Simulation summary

formula; system; theory; result
gaseous CHF2Cl⁺; doublet, cation of: chlorodifluoromethane; ωB97X-D3(BJ); "Hirshfeld atomic spin population of each F 0.00; Hirshfeld spin density on Cl 1.00"
gaseous NbF3Cl2⁺; doublet, cation of: dichlorotrifluoroniobium; ωB97X-D3(BJ); "Hirshfeld atomic spin population of each F 0.00; lowest integrated spin density on a single Cl atom (Hirshfeld partitioning) 0.48; maximum Hirshfeld atomic spin population for Cl 0.52"
gaseous WOF4(NHMe2)⁺; doublet, in loosely held pieces, cation of: (dimethylamine)tetrafluorooxotungsten; ωB97X-D3(BJ); Hirshfeld atomic spin population of each F 0.00
gaseous WOF4(AsH3)⁻; doublet, anion of: (arsine)tetrafluorooxotungsten; ωB97X-D3(BJ); "Hirshfeld atomic spin population of each F 0.05; Hirshfeld spin population on the arsine ligand 0.00"